DFT results

formula & case & method & remark & result \\
\hline
H-covered Ge(110) with one adatom bound to each topmost Ge & etch step (*Ge)(*GeH)2Ge• + SF4(g) → (*Ge)(*GeH)2GeF + SF3(g) (the dangling bond taking F from SF4), computational cell spanning 1.36 nm² in the surface plane & HSE06-D3(BJ)//r²SCAN+rVV10 & this method missed its lab check on barriers; semilocal DFT tends to lower or remove radicals' barriers & activation barrier (from the adsorbed state) 0.56 eV; transition-state energy (relative to the separated reactants) 0.26 eV; overall barrier (largest rise from any state to a later one, desorption included) 0.56 eV \\
α-cristobalite SiO$_2$(101) surface with 4.9 single silanols/nm² & etch step (*CH2)(*O)2SiF + CH3F(g) → (*CH2)(*O)SiF2 + *OCH3 (CH3F breaking the Si-O back bond; CH2 in place of one of the site's O neighbours), computational cell spanning 1.63 nm² in the surface plane & r²SCAN+rVV10 & this method missed its lab check on barriers; a lower path may exist & activation barrier (from the adsorbed state) 3.32 eV; transition-state energy (relative to the separated reactants) 2.88 eV; reverse barrier 2.08 eV \\